First-principles data

[DFT-HSE06] rhombohedral In2Ga3PSb4 (R3m, No. 160), (11-20) surface, 4.3 Å film (remark: doubtful: it includes the strain energy of another functional's geometry): surface energy = 0.3 J/m²
[PET-OMat-S (machine-learned potential)] trigonal YCu2As2 (P-3m1, No. 164), (11-20) surface, 8.1 Å film: surface energy = 0.8 J/m²
[DFT-r2SCAN] AgIn (P21/m), (100) surface, 9.7 Å film (remark: doubtful: it includes the strain energy of another functional's geometry): surface energy = 0.5 J/m²
[DFT-PBEsol] rhombohedral Sr4Pt2Au (R-3m, No. 166), (0001) surface, 8.5 Å film: surface energy = 0.4 J/m²